## orthorhombic BaAu2SiSe4 (I222, no. 23)
r2SCAN+rVV10 shifted to the HSE06 gap results
RI at 589 nm (along a): 3.02
index of refraction along b at a wavelength of 589 nm: 2.95
refractive index at 589 nm for light polarized along c: 2.77